{"formula": "Nb1 O5 Ta1", "sg": "Pmm2, orthorhombic", "xc": "PBE", "electron effective mass [m₀]": 0.61}
{"formula": "Na3 Nb1 Se4", "sg": "I-43m, cubic", "xc": "PBE", "electron effective mass [m₀]": 0.92}
{"formula": "Ba1 O6 Sr1 Zr2", "sg": "Pmm2, orthorhombic", "xc": "PBEsol", "electron effective mass [m₀]": 0.57}
{"formula": "Ba3 O9 Ti2 Zr1", "sg": "Amm2, orthorhombic", "case": "(001) plane strained biaxially by +2%, remaining dimensions unchanged", "xc": "PBEsol", "electron effective mass [m₀]": 1.10}
{"formula": "ZrO2", "sg": "P42/nmc", "case": "-4.5% biaxial strain in the (100) plane", "xc": "RPBE", "electron effective mass [m₀]": 0.79}
{"formula": "ScInO3", "sg": "R32", "case": "+2% biaxial strain in the (0001) plane", "xc": "MS2", "electron effective mass [m₀]": 0.34}
{"formula": "Hf1 Mg4 O8 Ti1", "sg": "P222_1, orthorhombic", "xc": "AM05", "remark": "doubtful", "electron effective mass [m₀]": 4.67}
{"formula": "As1 Br2 Rb1 Sr2", "sg": "P-6m2, hexagonal", "xc": "r²SCAN", "electron effective mass [m₀]": 0.28}
{"formula": "Ga1 O3 Sc1", "sg": "R3c, rhombohedral", "case": "in the GaAlO3 lattice", "xc": "LDA", "remark": "doubtful", "electron effective mass [m₀]": 2.34}
{"formula": "B1 Rb1 Se3", "sg": "P2_1/c, monoclinic", "case": "-0.8% (100) biaxial strain", "xc": "PBE", "electron effective mass [m₀]": 0.83}
{"formula": "Pb1 S4 Sn1", "sg": "I-4, tetragonal", "xc": "PBEsol", "electron effective mass [m₀]": 0.21}
{"formula": "La1 O1 S1", "sg": "Cmce, orthorhombic", "case": "uniaxial strain ε = -1.5% along [100]", "xc": "PBEsol+D3(BJ)", "electron effective mass [m₀]": 0.63}
{"formula": "Cd4HfSnO8", "sg": "P2/m", "case": "at 5 GPa", "xc": "PBEsol", "electron effective mass [m₀]": 0.18}
{"formula": "Pb2ZrTiO6 (PZT 50/50)", "sg": "Pmm2, orthorhombic", "xc": "PBE", "remark": "doubtful", "electron effective mass [m₀]": 1.14}
{"formula": "Mo3 S8 W1", "case": "free-standing 2D crystal, ε = +4.5% along the shortest lattice translation, zero transverse strain", "xc": "r²SCAN", "electron effective mass [m₀]": 0.36}
{"formula": "O6 Si2 Zr1", "sg": "C222, orthorhombic", "case": "[001], [100] shear strain component = +3%", "xc": "PBE", "electron effective mass [m₀]": 0.65}